DFT results

Ru at the fcc Cu Σ13 (510)[001] symmetric tilt boundary, Γ = 1/0.98 atoms/nm² by r²SCAN (remark: not checked against measurements) => surface segregation energy from a substitutional site in bulk Cu, solute left at its as-cleaved site (negative if bound) 0.55 eV